{"compound": "Mo (bcc) sigma-5 (210)[001] symmetric tilt boundary containing H", "system": "one solute atom per 0.89 nm²", "method": "r2SCAN meta-GGA", "remark": "not checked against measurements", "solute segregation energy at the fracture surface, lowest-energy site of both surfaces, relative to an interstitial site in bulk Mo (negative means attraction to the surface) [eV]": -1.61}